First-principles data

| Compound | Symmetry | Case | Functional | Remark | Result |
|---|---|---|---|---|---|
| Fe6GaGe | P4/mmm | -1.5% biaxial strain in the (001) plane | SevenNet-0 (machine-learned potential) | - | E_strain 2.756 meV atom⁻¹; mean in-plane stress σ∥ (positive = tensile) -2.478 GPa |
| CdZn2O3 | P3m1 | +0.75% biaxial strain in the (10-10) plane | MACE-MPA-0 (machine-learned potential) | - | E_strain 0.773 meV atom⁻¹; mean in-plane stress σ∥ (positive = tensile) 1.198 GPa |
| W5Co | Cmmm, No. 65 | -0.75% uniaxial strain along [100] | PET-OMat-S (machine-learned potential) | - | E_strain 0.760 meV atom⁻¹; axial stress under uniaxial loading (tensile positive) -2.081 GPa |
| V3PtB4 | Pmmm, No. 47 | +1.5% biaxial strain in the (001) plane | PET-OMAD-S (machine-learned potential) | - | E_strain 5.956 meV atom⁻¹; mean in-plane stress σ∥ (positive = tensile) 6.341 GPa |
| MnFe3Co3Pt | P4mm | -1% biaxial strain in the (001) plane | PET-OMat-S (machine-learned potential) | not the ground state | E_strain 0.951 meV atom⁻¹; mean in-plane stress σ∥ (positive = tensile) -1.277 GPa |
| BaSrMnZn2As2O2 | I4mm, No. 107 | +0.5% biaxial strain in the (001) plane | MACE-MPA-0 (machine-learned potential) | - | E_strain 0.422 meV atom⁻¹; mean in-plane stress σ∥ (positive = tensile) 0.707 GPa |
| HgCd3Se2Te2 | R3m, No. 160 | -3% biaxial strain in the (10-10) plane | SOGGA | - | E_strain 11.74 meV atom⁻¹; mean in-plane stress σ∥ (positive = tensile) -1.930 GPa |
| Hg3ZnSTe3 | R3m, No. 160 | +1.8% shear strain between [11-20] and [0001] | Stillinger-Weber (force field) | - | E_strain 0.444 meV atom⁻¹; shearing stress 0.265 GPa |